First-principles data

Calculations on La8Co2Ru (C2/m) with DFT-r2SCAN yield a quadrupole coupling size (Ru) of 41.8 MHz and a highest NQR line (Ru) of 11.4 MHz.
With r²SCAN+SOC, we obtain for NbMg2N3 (Cmc2_1) a valence spin splitting of 8 meV and a conduction spin splitting of 0.00 meV.